When an O-vacancy defect close to the Al2O3-on-GaAs(001) interface (GaAs termination: As) (1.8 Å into the amorphous Al2O3 from interface 1, the upper As-terminated (001) face of GaAs against Al2O3) is calculated with HSE06 (remark: one site in one model; one charge is only metastable; the glass itself may hold the carrier; this method missed its lab check), the defect transition level (0/-1) above EV of GaAs is 1.51 eV, the defect transition level (0/-2) above EV of GaAs is 1.47 eV and the defect transition level (-1/-2) above EV of GaAs is 1.42 eV.